When a Ge atom (bonded to 2 Si at 2.40 to 2.55 Å and 1 Ge at 2.46 Å; 2.0 Å from the defect's centre; 6.3 Å into the Si0.5Ge0.5 from the interface) at a Ge vacancy (charge 0; 4.9 Å into the Si0.5Ge0.5 from the interface) in a stack of coherent epitaxial Si0.5Ge0.5 film on Si(001) is calculated with r2SCAN ΔSCF on HSE06 geometries (remark: atoms' shifts narrowly missed their lab check; one small model of the interface), the Ge 2p binding energy shift with respect to the same atom without the defect is -0.17 eV.

We ran r2SCAN meta-GGA on interstitial O near the HfO2/Si(001) interface (0.7 Å into the Si from interface 1, the upper (001) face of Si against HfO2, bonded to 2 Hf + 1 Si at charge 0, bonded to 3 Hf at charge -2) (remark: one site in one model; one charge is only metastable; includes a wider rearrangement of the stack; its rebonding leaves an atom further out short of a bond; the defect moves or rebonds away from this site; not converged with the cell's size; its depth differs with its charge; the same calculation in HSE06 missed its lab check) and found that its 0/-1 trap level above the silicon valence band edge is 2.18 eV.

When F incorporated on the O sublattice (FO) in α-alumina (M_tot = 1 μ_B at q = 0, M_tot = 0 μ_B at q = -1) is calculated with HISS (remark: one charge is never the lowest (negative U); it has rearranged away from the named sites; one vibration describes it poorly; such values missed their lab check), the Huang–Rhys factor in charge state 0, starting from the geometry of charge state -1 is 71, the effective phonon frequency ħΩ for charge state 0 in the 0/-1 configuration coordinate diagram is 37 meV, the Huang–Rhys factor in charge state -1, starting from the geometry of charge state 0 is 49, the effective phonon frequency ħΩ for charge state -1 in the 0/-1 configuration coordinate diagram is 39 meV and the photoluminescence linewidth at 0 K for recombination of a valence-band hole with the defect in charge state -1 is 0.74 eV.

When the etch step *AsH2 + *AsH → *As + AsH3(g) (AsH3 forming from AsH2 and a neighbouring AsH; once the site has reacted with 3 HCl) on clean In0.5Ga0.5As(110) (periodic slab with a lateral area of 1.46 nm²) is calculated with rev-vdW-DF2//r2SCAN+rVV10 (remark: not checked against measurements; other bonds change too; the alloy is an ordered stand-in; the initial surface may have a lower form; the product's form varies between like surfaces), the reaction energy (products separated) is 0.31 eV.

We ran r2SCAN meta-GGA on an O atom (bonded to 2 In and 2 Zn; 2.83 Å from the defect) at an O vacancy with one H 3.3 Å away (charge -1; as H on metal; the missing O was bonded to 2 In and 2 Zn; the metals nearest to the vacant site are In at 1.6 Å, Zn at 1.8 Å, Zn at 2.0 Å, Zn at 2.3 Å and Zn at 3.6 Å) in amorphous In-Ga-Zn oxide (In:Ga:Zn = 5:1:6) (remark: such values missed their lab check; a learned potential made the glass; it may ionize in a larger cell; metals trap two of the electrons, and in HSE06 such forms are almost never as stable as charge +1) and found that its C_Q(¹⁷O) is -2.77 MHz and its EFG tensor asymmetry is 0.29.

We ran r2SCAN+rVV10 on a vacuum-separated Hf0.5Zr0.5O2 (100) slab containing 8 cation planes and constructed from the tetragonal structure (space group P42/nmc) (Miller indices referred to a 3.6 × 3.6 × 5.2 Å cell, alternating Hf and Zr planes, under -3% biaxial strain, clean surfaces) (remark: not checked against measurements; the film left that phase as it relaxed, and what it became depends on the search) and found that its mean surface M–(μ_2-O) bond distance is 2.04 Å, its mean net Bader charge of surface O coordinated to 2 metal atoms is -1.26 e, its mean surface M–(μ_3-O) bond distance is 2.14 Å and its mean net Bader charge of surface O coordinated to 3 metal atoms is -1.32 e.

When Mo substituting for Ir at the Σ3 (112)[1-10] symmetric tilt grain boundary in IrAl with the CsCl structure (one segregated atom for every 0.88 nm² of boundary) is calculated with RPBE (remark: not checked against measurements), the solute binding energy at the most stable site relative to a substitutional site in bulk IrAl, negative if bound is 0.14 eV.

When [AsO3(C2H3O2)]²⁻ in aqueous solution (tetrahedral, singlet, ligand bound by 1 carboxyl O; ligand, in any protonation state: acetate) is calculated with ωB97M-V/SMD//B3LYP-D4 with no outer waters, the Wiberg bond order of the As–O(carboxyl) bond is 0.46 and the As–oxo Wiberg bond index is 1.05.

We ran PBEsol on HSE06 geometries on Pd incorporated on the Ti sublattice (PdTi) in rutile titanium dioxide [P42/mnm] (charge +2, spin 1, about Cs symmetry, nucleus: O with 3 Ti at 1.93 to 2.10 Å, 2.69 Å from the atom with the most spin) (remark: a lower, rearranged state exists) and found that its isotropic ¹⁷O HFCC is -4.64 MHz, its axial component of the ¹⁷O hyperfine tensor, (A∥ − A_iso)/2 is 3.51 MHz, its electric quadrupole interaction constant eQV_zz/h of O-17 is -1.49 MHz and its spin density integrated over the atom's Voronoi cell is 0.085 electrons.

We ran r2SCAN on r2SCAN+rVV10 geometries on a surface Ti atom (bonded to 9 Ti, and to 2 N of the adsorbate; 0.2 Å above the adsorbate-free surface's top heavy atom) beside the adsorbed product of the step N2H4 → NHNH2* + H* (N2H4 dissociates at a bond to H) on clean Ti(0001) (areal coverage of 0.84 per square nanometer) (remark: the product may have lower forms) and found that its ground-state QTAIM charge of Ti is 0.31 e and its q_Bader(Ti) with the core hole (hole charge included) is -0.26 e.

When Mn-doped SnO2 (P42/mnm, 4.17% of Sn sites substituted, 1.1×10²¹ cm⁻³) (periodic dopants in charge state q = 0, undoped lattice parameters from r2SCAN, w/o SOC) is calculated with TASK on r2SCAN geometries (remark: not checked against measurements), the computed Mn d in-gap level position (majority spin, mean) relative to the valence band maximum is 1.93 eV, the computed minimum energy of the spin-majority Mn d level in the band gap, measured from the valence band maximum is 1.88 eV, the computed E_top of the majority-spin Mn d gap level − E_VBM is 1.98 eV, the filling fraction of the majority-spin Mn d state in the bandgap is 0.0 % and the percentage of the majority-spin Mn d level in the gap residing on Mn is 54 %.

We ran HSE06 hybrid DFT on N_O with added H near the a-Al2O3/a-InGaZnO4 interface (within non-crystalline Al2O3, 2.7 Å from interface no. 1) (remark: one site in one model; the passivant doesn't stay bonded at the defect; its depth differs with its charge; this method missed its lab check) and found that its A_iso(14N) of the atom with the highest spin population, q = +5 is 49.3 MHz.

We ran HSE06-D3(BJ)//r2SCAN+rVV10 on the etch step (*N)(*O)2Si(OH) + H2O(g) → (*N)(*O)Si(OH)2 + *OH (H2O breaking the Si-O back bond, with a neighbouring group of the surface as the proton's relay) on amorphous Si2N2O with 1.7 NH2, 3.4 OH and 3.4 NH per nm² (at the Si that starts bonded to O at 1.62, O at 1.63, O at 1.63 and N at 1.71 Å, whose 1.63 Å bond breaks, 1.18 nm² cell) (remark: not checked against measurements; its edge-sharing tetrahedra may be unusually reactive; one patch of a glass that a learned potential made; one site of one small amorphous model; the surface is metastable, as it has a lower form) and found that its energy of reaction (infinitely separated reactants to product) is 0.15 eV.

When Bi incorporated on the Be sublattice (BiBe) in wurtzite beryllium oxide is calculated with DD-RSH-CAM, the 0–0 transition energy for hole capture starting from charge state 0 is 7.60 eV, the lattice reorganization energy λ (h⁺ capture, initial q = 0) is 1.53 eV, the average phonon energy for hole capture in charge state 0 is 89 meV, the lower bound on the Huang–Rhys factor S for hole capture in charge state 0 is 17.2, the classical NMP hole-capture barrier (initial charge state 0) is 6.04 eV and the free-to-bound emission peak (radiative hole capture, initial q = 0) is 6.07 eV.

We ran PBEsol on HSE06 geometries on the Y–Y complex (YAl–YAl) in AlN (aluminum nitride) (charge -1, spin 1/2, about Cs symmetry, nucleus: Y with 5 N at 2.15 to 3.03 Å, part of the defect and with the most spin, mean of 2 alike) (remark: hardly checked against measurements for such a metal; the orbital term is left out, and may be large; the isotropic part lacks core polarization) and found that its A_iso(⁸⁹Y) is -43.6 MHz and its axial component b of the ⁸⁹Y hyperfine tensor (where A∥ = a + 2b) is -8.55 MHz.

When the aqueous oxidation of the Si-Si bond of SiF3-SiH2CH3 (a cluster model of carbon-doped silicon) by HO2⁻ (extra explicit H2O: 3, etchant: 1 mol/L, reaction type: multistep oxidation) is calculated with LC-ωPBE-D3(BJ)/SMD//B3LYP-D4 (remark: this method missed its lab check), the Gibbs free energy of the reactant complex relative to the separated reactants at 25 °C is 18.0 kJ mol⁻¹, the relative Gibbs energy of the intermediate adduct (25 °C, separated reactants taken as zero) is -40.6 kJ mol⁻¹, the G_rel of TS2 (Si–O formation, Si–Si and O–O scission, 25 °C, zero at isolated reactants) is 10.7 kJ mol⁻¹ and the relative Gibbs energy of the post-reaction complex (25 °C, separated reactants as zero) is -603.1 kJ mol⁻¹.